Computed values

| formula | space group | case | functional | remark | V/N [Å3/atom] |
|---|---|---|---|---|---|
| Co4Ni3Pt | P2/m | - | SevenNet-l3i5 (machine-learned potential) | - | 11.5 |
| Ca5 Ga4 Sn1 | P4/mmm, No. 123 | - | PET-OMat-S (machine-learned potential) | doubtful: it relaxed to a cell whose proportions differ from the given one's by over 8% | 25.6 |
| B6 Co21 Mn2 | Fm-3m, No. 225 | -1.5% biaxial strain in the (001) plane | DFT-r2SCAN | doubtful | 9.6 |
| As2 Sb1 Sn4 | Ama2, No. 40 | - | DFT-PBEsol | - | 29.5 |
| Co4 Fe1 Si1 | C2/m, No. 12 | - | DFT-PBEsol | - | 10.6 |
| Ca1 Mn1 Na2 O8 P2 | P-3m1, No. 164 | - | DFT-PBEsol | - | 11.6 |
| Ni1 P1 Pt5 | P4/mmm, No. 123 | - | PET-OMat-S (machine-learned potential) | - | 15.0 |
| Mg5Zr3 | I4/mmm | -3% biaxial strain in the (001) plane | DFT-r2SCAN | - | 21.6 |
| Cd2 S1 Se3 Sn1 | Cm, No. 8 | Cm order with 50% unlike pairs | PET-OMAD-S (machine-learned potential) | - | 26.9 |
| Ag2 Au1 Cd1 Sc4 | R-3m, No. 166 | - | BEEF-vdW | - | 21.0 |
| ScNb3C2P2 | P3m1 | - | HSE12s+SOC | - | 13.7 |
| Fe6 Ir1 V1 | P4/mmm, No. 123 | - | SevenNet-0 (machine-learned potential) | - | 12.1 |